DFT results

DFT (r2SCAN) predicts that D03 Fe3Al (under biaxial strain of +1.2% in the (111) plane) has a calculated band gap of 0.0 eV. In the lab, unstrained Fe3Al (Fm-3m) shows a band gap of 0 eV (metallic, no gap).

DFT (PBEsol) predicts that Y2CuZnAs2O2 (P-4m2) ((110) biaxial strain, ε_∥ = +2.4%, ε_⊥ = 0) has a calculated band gap of 0.0 eV.